According to PBEsol, MgCd<sub>2</sub>PAs (space group P3m1) (+1.2% uniaxial deformation along [11-20]) has a mean transverse normal strain of -0.402 %.
At the PBEsol level, chromium niobium nitride (CrNbN<sub>2</sub>) (space group R-3m) (under an applied pressure of 20 GPa) shows a cell length a of 2.993 angstrom, a c of 13.76 angstrom, a ρ of 8.070 g cm⁻³, an average distance from each atom to its closest neighbor of 2.044 angstrom, a distance from chromium to the closest atom in its first coordination shell of 2.013 angstrom and a distance from Cr to its farthest first-shell neighbor of 2.013 angstrom.
At the r²SCAN level, InBAs<sub>2</sub> (space group R3m) shows a volume of 21 Å³/atom.
According to r²SCAN, Pb<sub>6</sub>Se<sub>3</sub>TeS<sub>2</sub> (space group P2) has an average nearest-neighbor distance at the 4-coordinate Pb site of 3.038 angstrom.
At the MACE-MPA-0 (machine-learned potential) level, yttrium bismuth tantalum oxide (Y<sub>2</sub>BiTaO<sub>7</sub>) (space group Imma) shows a softest optical mode frequency at q = 0 (negative if unstable) of -96.00 cm⁻¹.
According to PBE, hafnium rhodium germanide (HfRhGe) (space group P-62m) (-2% uniaxial deformation along [0001]) has a density of states N(E) averaged over approximately E<sub>F</sub> ± 0.2 eV of 0.751 states/eV per atom, an E(ε) − E(0) of 2.594 meV atom⁻¹ and a uniaxial stress (tension positive) of -2.412 GPa.
At the PET-OMAD-S (machine-learned potential) level, tin germanide (SnGe) (space group Pmma) (shear strain of +2.25% between the [100] and [010] directions) (remark: without LO-TO splitting) shows a highest-frequency Γ mode without LO–TO splitting of 233 cm⁻¹.
At the PBE+U level, SbNi<sub>3</sub>F<sub>12</sub> (space group Im-3m) shows a volume of 15 Å³/atom.
At the PBE level, Zr2OsCu (space group P4/mmm) (-0.8% uniaxial strain along [110]) (remark: doubtful: the differences between the cells may be largely numerical noise or rounding) shows a density of states N(E) averaged over approximately E<sub>F</sub> ± 0.2 eV of 0.804 states/eV per atom and a mean magnitude of the group velocity on the Fermi surface of 3.233 10⁵ m/s.
At the PBEsol level, ZrTi6PtSi8 (space group Pm) (at 7.5 GPa) shows a volume of 14 Å³/atom.
According to r²SCAN, Sc<sub>2</sub>O<sub>2</sub>Te (space group I4/mmm) has an electron effective mass m* of 1.52 m0.
At the PBEsol level, Na<sub>2</sub>HgSn intermetallic (space group F-43m) shows a cell length a of 7.205 angstrom, a ρ of 6.487 g cm⁻³ and an average distance from each atom to its closest neighbor of 3.120 angstrom.
According to PET-OMAD-S (machine-learned potential), zirconium titanium silicide (ZrTiSi<sub>2</sub>) (space group Pmm2) (remark: doubtful) has a softest optical mode frequency at q = 0 (negative if unstable) of 94.34 cm⁻¹.
At the TPSS level, tantalum niobium carbide (TaNbC<sub>2</sub>) (space group P4/mmm) shows a density of states N(E) averaged over approximately E<sub>F</sub> ± 0.2 eV of 0.333 states/eV per atom and a mean magnitude of the group velocity on the Fermi surface of 8.668 10⁵ m/s.
According to PW91, magnesium iron germanide (MgFeGe) (space group P-62m) has a density of states N(E) averaged over approximately E<sub>F</sub> ± 0.2 eV of 0.711 states/eV per atom, a spin polarisation in the vicinity of the Fermi level of -45.19 % and a largest local spin magnetic moment μ<sub>spin</sub> of 1.850 Bohr magnetons.
According to LDA, Pd<sub>3</sub>TeSe<sub>5</sub> (space group P3m1) has a ΔH<sub>f</sub> of -0.3 eV/atom.